Simulation summary

Formula; Space group; Case; Theory; Remark; Result
orthorhombic Cu-Sn compound CuSn4; Ccce, orthorhombic; uniaxial strain ε = -2% along [010]; DFT-PBEsol; -; "a-axis length 6.324 angstrom; lattice constant b 11.58 angstrom; c-axis length 6.321 angstrom; theoretical density 7.722 g/cc; ⟨d_NN⟩ 2.746 angstrom; minimum distance from Sn to its nearest neighbors 2.746 angstrom"
MnP-type cobalt monophosphide; -; -; DFT-PBEsol; -; density of states within about 0.2 eV of the Fermi energy 0.518 states/eV per atom
rhombohedral ordered ScIn0.5Ga0.5Se3; R3, rhombohedral; (0001)-plane biaxial strain: +3%; SevenNet-0 (machine-learned potential); -; "strain energy 11.93 meV per atom; mean biaxial stress (tension positive) 2.526 GPa"
orthorhombic ordered Ga0.25Sc0.75N; Pmmm, orthorhombic; -; DFT-PBEsol; doubtful; minimum optical phonon frequency ω_min at the Γ point (imaginary modes negative) 92.88 1/cm
rhombohedral TiMo2Si2C5; R3m, rhombohedral; uniaxial strain ε = +1.5% along [1-100]; SevenNet-0 (machine-learned potential); -; cell volume per atom 11.9 A^3/atom
monoclinic Ni-Ag-In compound NiAgIn2; P2/m, monoclinic; -; DFT-PBEsol; doubtful; c-axis length 9.281 angstrom
monoclinic niobium titanium oxide (NbTi3O8); C2/m, monoclinic; uniaxial strain ε = +2.4% along [100]; DFT-PBE; -; "maximum first-shell bond length around niobium 2.032 angstrom; mean transverse normal strain -0.884 %"
Fe5NiO8; R-3m; +0.5% biaxial strain in the (0001) plane; DFT-PBE; not the ground state; cell volume per atom 10.8 A^3/atom